Calculations on the aqueous reaction HF + SiF(OH)2(NHSiH3) → SiH3(NH2) + SiF2(OH)2 (undissociated molecules at 1 mol/L in pure water, no explicit solvent) with ωB97M-V/C-PCM//B3LYP-D4 (remark: checked against only a few measurements) yield a Gibbs free energy of reaction at 25 °C of -66.2 kJ/mol.
With DFT (r2SCAN), we obtain for an Ag_Cu center in copper dialuminide (CuAl2) (space group I4/mcm) (remark: not checked against measurements) an Ag impurity formation energy, referenced to bulk Ag and bulk Cu of 1.00 eV.
With DFT (r2SCAN), we obtain for a Ga atom (bonded to 5 O; 3.97 Å from the defect) at an O vacancy holding one H (charge +1; as H on metal; the missing O was bonded to 1 In and 2 Ga; nearest metals Ga at 1.9 Å, In at 2.5 Å, Ga at 2.9 Å, Ga at 2.9 Å and Ga at 3.3 Å) in non-crystalline In–Ga–Zn oxide with [In]:[Ga]:[Zn] = 1:4:1 (remark: not checked against measurements; a learned potential made the glass; without the cell's charged background, about 0.2 eV higher per unit of positive charge; with the core hole its sign may differ) a Ga 1s binding energy shift without final-state effects, relative to the Ga average in the defect-free film of -0.17 eV and an initial-state Ga 1s core-level binding energy shift relative to the same atom in the defect-free structure of -0.01 eV.
Calculations on one Mo atom on free-standing pristine monolayer 1T-HfS2 with RPBE on r²SCAN+rVV10 geometries (remark: the same calculation in r2SCAN+rVV10 missed its lab check; may not be converged) yield a −ΔE_ads at the most stable site, relative to the free atom of 3.10 eV and an ETS − E_free atom for penetration through the sheet of -0.50 eV.